DFT results

Within SevenNet-0 (machine-learned potential), a neutral N vacancy (site 4 of 4) in SrMg3SnN4 (Cm) (27-atom cell, from the pure elements) is found to have a formation energy of 2.1 eV.
Sr_{Mg} in VMgI₄ (R3̄m) (on 1 of 4 sublattice sites) was studied in rVV10, where its energy of substitution equals -1.4 eV.
Within r2SCAN, Zr_{Gd} in cubic Laves phase Ir₂Gd (on 1 of 8 sublattice sites) is found to have an average DOS within approximately ±0.4 eV of the Fermi level of 0.702 states/eV per atom, a spin polarisation near the Fermi level of 8.47 %, a total magnetization of the cell of 49.48 μB and a maximum site-projected spin moment of 6.843 μB.
AlCu₅Ni₂Pt₂ (C2) was studied in HISS, where its computed bandgap equals 0.0 eV.
S_{Se}× (site 1 of 2) in ordered MoS₁.₅Se₀.₅ (R3m) (36-atom cell, chemical potentials of the pure elements) was studied in r2SCAN+D3(BJ)+SOC (remark: doubtful: it includes the strain energy of another functional's geometry), where its formation energy equals -0.5 eV.
Within HSE06, v_{P}× (site 2 of 3) in ordered NbAs₀.₂₅P₀.₇₅ (Pc) (32-atom supercell) (remark: doubtful) is found to have a computed gap between the highest occupied and lowest unoccupied levels of 0.000 eV.
Within LDA, Mn substituting for Ti in K2TiSnO6 (P4mm) (1 in 4) (remark: doubtful) is found to have an average DOS within approximately ±0.4 eV of the Fermi level of 0.754 states/eV per atom and a total magnetization of the cell of 0.000 μB.
W_{Ni} in hexagonal perovskite NiBaO₃ (on 1 of 6 sublattice sites) was studied in PBEsol+U, where its total magnetization of the cell equals 2 μB and its maximum site-projected spin moment equals 0.878 μB.
Br substituting for O (site 2 of 3) in Ruddlesden–Popper Sr3V2O7 (I4/mmm) (1 in 28) was studied in r2SCAN+D3(BJ) (remark: doubtful: the cells may be in different spin or electronic states, so their differences needn't come from the stated change), where its energy of substitution equals 2.4 eV.
the (001) CsBH₄ surface (F4̄3m) (10.8 Å thick film) was studied in PBEsol, where its conduction band minimum below the vacuum level equals 1.0 eV.
Within PET-OMat-S (machine-learned potential), Ni₅PtCo (R3m) is found to have a heat of formation of 0.0 eV/atom.
the (110) Mo₄W₅Ta surface (P4/mmm) (8.9 Å thick film) was studied in HSE06 (remark: doubtful: it includes the strain energy of another functional's geometry), where its E_surf equals 3.5 J/m².
the (112̄0) CoIrLaO₆ surface (P312) (5.0 Å thick film) was studied in r2SCAN, where its maximum site-projected spin moment equals 2.752 μB.
the (101̄0) Mn₄WNb surface (P3̄m1) (4.1 Å thick film) was studied in r2SCAN (remark: doubtful), where its average DOS within approximately ±0.2 eV of the Fermi level equals 0.917 states/eV per atom, its spin polarisation near the Fermi level equals -4.85 % and its maximum site-projected spin moment equals 3.720 μB.
Pd_{Ni} (site 2 of 3) in Ni₅Ba₆O₁₅ (R32) (on 1 of 5 sublattice sites) was studied in optB88-vdW (remark: doubtful: it includes the strain energy of another functional's geometry), where its energy of substitution equals 1.1 eV.
the (110) GaCu₂Zr surface (Fm3̄m) (8.7 Å thick film) was studied in r2SCAN, where its average DOS within approximately ±0.2 eV of the Fermi level equals 0.403 states/eV per atom.
Within LDA, a neutral Fe interstitial in LaFeSi3 (I4mm) (25-atom cell) (remark: doubtful: the average over energy may be far from the value at the Fermi level itself, and can even change the other way) is found to have an average DOS within approximately ±0.4 eV of the Fermi level of 0.509 states/eV per atom.
Ni_{Pd} in Au₃PdZr₂ (P4mm) (on 1 of 4 sublattice sites) was studied in HSE06, where its energy of substitution equals 1.0 eV.
Ga_{Al} (next to 6 Al, 2 Ir and 5 Pd) in Al₄Pd₃Ir (R3) (on 1 of 16 sublattice sites) was studied in OFR2 (remark: doubtful: it includes the strain energy of another functional's geometry), where its energy of substitution equals 0.6 eV.
Within PBEsol, a (110)-oriented film of In₂MgSr₃ (with a thickness of about 9 Å) is found to have an electron work function of 3.1 eV.
Within AM05, v_{Ru}× (next to 4 Co, 4 Ru and 4 Ta) in Co₃Ru₃Ta₂ (P4mm) (32-atom supercell) is found to have an average DOS within approximately ±0.4 eV of the Fermi level of 1.172 states/eV per atom.
Within PET-OMat-S (machine-learned potential), Ba_{Sr} in RuTiSr₂O₆ (Fm3̄m) (on 1 of 8 sublattice sites) is found to have an energy of substitution of 0.4 eV.
Y_{Pd} in L12 Pd₃Fe (Pm3̄m) (on 1 of 24 sublattice sites) was studied in HSE06 (remark: doubtful: the cells may be in different spin or electronic states, so their differences needn't come from the stated change), where its average DOS within approximately ±0.4 eV of the Fermi level equals 0.398 states/eV per atom, its spin polarisation near the Fermi level equals -27.87 % and its total magnetization of the cell equals 33.05 μB.
the (112̄0) CoFe₂Mn₂ surface (R3m) (4.8 Å thick film) was studied in HSE06, where its net spin moment equals 2.7 μB per atom.
A 2D form of CdSrAsI (R3̄m) (2-layer) was studied in r2SCAN, where its E_vac − E_VBM equals 5.7 eV.
Sn₃LaBa₄O₁₂ (Im3̄m) was studied in HSE06, where its average DOS within approximately ±0.4 eV of the Fermi level equals 0.605 states/eV per atom.
Bi_{Y} (site 2 of 2) in SnMnY₂O₆ (R3) (on 1 of 8 sublattice sites) was studied in DD-RSH-CAM, where its computed largest gap near E_F equals 4.888 eV, its computed gap between the highest occupied and lowest unoccupied levels equals 4.888 eV, its total magnetization of the cell equals 20 μB and its maximum site-projected spin moment equals 4.485 μB.
Within HLE17, the (001) Pd₄Mn surface (I4/m) (7.8 Å thick film) (remark: not the ground state) is found to have an electron work function of 5.3 eV.
Within PBEsol, the (001) IrNb surface (P2₁/m) (19.5 Å thick film) is found to have an E_surf of 2.5 J/m².
Within HSE03, PtZr₃N (Cmcm) is found to have an average DOS within approximately ±0.4 eV of the Fermi level of 0.460 states/eV per atom.
V_{Sn}× (10-fold site) in Sn₄Ti₆Zr (R3̄m) (33-atom cell, chemical potentials of the pure elements) was studied in HSE06 (remark: doubtful: it includes the strain energy of another functional's geometry), where its formation energy equals 3.6 eV.
V_{Mn}× in stannite InMn₂CuSe₄ (32-atom supercell) was studied in PBEsol+DMFT, where its largest persistent d-electron local moment in the paramagnet equals 4.773 μB and its largest equal-time local magnetic moment of any d shell equals 4.799 μB.